DFT results

Task: estimate the LDA result for CdMgTeS in Cm (remark: doubtful: it includes the strain energy of another functional's geometry).
Answer: formation energy referenced to the Cm phases of MgCdTe2 and MgCdS2 48.09 meV per atom